First-principles data

DFT (PBEsol) gives B2 RuTi (uniaxially strained by -1.5% along [111], zero transverse strain) a reflectance R at λ = 589 nm of 61.08 %, an optical constant n at 589 nm of 5.691, an extinction coefficient κ (λ = 589 nm) of 3.704, an optical constant n at 193 nm of 0.877 and an extinction coefficient κ (λ = 193 nm) of 2.917.